YMg$_{14}$Mn [#38] by r²SCAN -> distance between the nearest magnesium and manganese atoms 3.05 Å, nearest-neighbour Mg–Mg distance 3.08 Å, distance between the nearest yttrium and manganese atoms 3.18 Å
Ti$_{3}$Ru$_{4}$Zn [#166] by r²SCAN -> distance between the nearest titanium and ruthenium atoms 2.54 Å, distance between the nearest ruthenium and zinc atoms 2.63 Å
LiCrMo2O8 [P-1] by r²SCAN+U -> distance between the nearest molybdenum and oxygen atoms 1.71 Å, distance between the nearest chromium and oxygen atoms 1.96 Å, distance between the nearest lithium and oxygen atoms 1.97 Å
U$_{4}$Ru$_{7}$Ge$_{6}$ [#229] by r²SCAN -> distance between the nearest ruthenium and germanium atoms 2.60 Å, distance between the nearest uranium and ruthenium atoms 2.95 Å